{"compound": "amorphous InGaZnO4", "system": "In atom (bonded to 6 O; 3.71 Å from the defect) at an O vacancy holding one H (charge +1; as H on metal; the missing O was bonded to 3 In and 1 Zn; nearest metals Zn at 2.1 Å, In at 2.1 Å, In at 2.6 Å, In at 2.8 Å and Ga at 3.0 Å)", "method": "r2SCAN meta-GGA", "remark": "such values missed their lab check, which had only other elements; a learned potential made the glass; the structure isn't a minimum in HSE06", "quadrupole coupling C_Q of ¹¹⁵In [MHz]": 251, "field-gradient asymmetry η": 0.53}
{"compound": "amorphous In-Zn mixed oxide with a molar In-to-Zn ratio of 1:1", "system": "In atom (bonded to 6 O at 2.11 to 2.47 Å), non-defective cell, melt-quench realization 3", "method": "HSE06 on r²SCAN geometries", "remark": "such values missed their lab check, which had only other elements; a learned potential made the glass", "quadrupole coupling C_Q of ¹¹⁵In [MHz]": 110}
{"compound": "amorphous mixed oxide of indium, gallium and zinc in the atomic proportions 3:2:1", "system": "In atom (bonded to 5 O; 3.62 Å from the defect) at an O vacancy (charge +2; the missing O was bonded to 2 In and 1 Ga; nearest metals In at 2.2 Å, Ga at 2.3 Å, In at 2.6 Å, In at 3.0 Å and Ga at 3.4 Å)", "method": "r2SCAN meta-GGA", "remark": "such values missed their lab check, which had only other elements; a learned potential made the glass", "quadrupole coupling C_Q of ¹¹⁵In [MHz]": -272, "field-gradient asymmetry η": 0.81}
{"compound": "In2O3 in the amorphous state", "system": "In atom (bonded to 5 O; 2.73 Å from the defect) at interstitial H (charge +1; as a hydroxyl; nearest metals In at 2.5 Å, In at 2.6 Å, In at 2.7 Å, In at 2.7 Å and In at 2.7 Å)", "method": "LAK on r²SCAN geometries", "remark": "such values missed their lab check, which had only other elements; a learned potential made the glass", "quadrupole coupling C_Q of ¹¹⁵In [MHz]": 174}